Formula & Symmetry & Functional & Remark & Energy of mixing from GaSb and AlSb in the F-43m structure [meV/atom] \\
\hline
AlGaSb$_2$ & P$\bar{4}$m2 & HSEsol & doubtful: it includes the strain energy of another functional's geometry & 3.464 \\